First-principles data

DFT (PBEsol) gives Mg3CdZn2Te6 [Pm] a calculated minimum direct band gap of 1.188 eV.
DFT (PBE) gives tetragonal Cd4CI4 [I4/mmm] an E_f of 0.17 eV/atom.
DFT (PBEsol) gives KAg2Cl3 [Immm] a ρ of 4.345 g/cm3, an average nearest-neighbour interatomic distance of 2.702 Å, a cell parameter a of 3.993 Å, a b-axis length of 5.885 Å, a c-axis length of 11.75 Å and a mean distance between the silver site and the 6 closest atoms of 2.783 Å.
PET-OMat-S+D3(BJ) (machine-learned potential) predicts that rhombohedral MgSiN2 (magnesium silicon nitride) [R-3m] has an E_f of -1.15 eV/atom.